First-principles data

Calculations on LuHf2Nb3In2 (P4/mmm, tetragonal) with DFT (LDA) yield a mean atomic volume of 19.8 Å³/atom.
Calculations on Nb4CoZn (P4/mcc, tetragonal) with DFT-PBEsol yield a mean atomic volume of 15.8 Å³/atom.
With DFT-r2SCAN, we obtain for Ca3Lu2Ge3O12 (Ia-3d, cubic) a mean atomic volume of 12.9 Å³/atom.
Calculations on NiBi6Br (C2/m, monoclinic) (spin polarisation off) with r2SCAN+rVV10 yield a mean atomic volume of 31.8 Å³/atom.